Simulation summary

The (11-20) surface of ZnBi2O6 (P-31m) (10.9 Å film) was studied in HSE06, where its ionization energy equals 8.86 eV.
Within HSE06+D3, a 2D form of SnZnS2 (Cm) (2 layers) (remark: doubtful) is found to have an ionization energy of 6.34 eV.
The (100) surface of CdHgS2 (Pna21) (3.6 Å film) was studied in sX-LDA, where its ionization energy equals 6.18 eV.
A (110)-oriented film of RbScO2 (about 10 Å thick (on the ordered crystal's own axes)) was studied in PBEsol, where its ionization energy equals 4.34 eV.
A 2D form of NpI3 (neptunium triiodide) (Cmcm) (3 layers) was studied in rVV10, where its ionization energy equals 5.06 eV.
The (11-20) surface of K3Na3Bi2 (P3m1) (8.4 Å film) was studied in HSEsol, where its ionization energy equals 2.90 eV.
Within TM, the (010) surface of Cd4HgS3Se2 (Imm2) (10.5 Å film) is found to have an ionization energy of 5.78 eV.
Within PBEsol, the (010) surface of ScBiSe3 (P21/m) (7.9 Å film) is found to have an ionization energy of 5.56 eV.